Simulation summary

[PET-OMat-S (machine-learned potential)] BaCd2K2Se4 (C2/m): shear modulus (Hill average) = 8.80 GPa, Young's modulus (Hill average) = 22.58 GPa, Poisson's ratio (Hill average) = 0.284, longitudinal speed of sound in a polycrystal = 2.678 km/s, transverse speed of sound in a polycrystal = 1.471 km/s, elastic Debye temperature = 150.2 K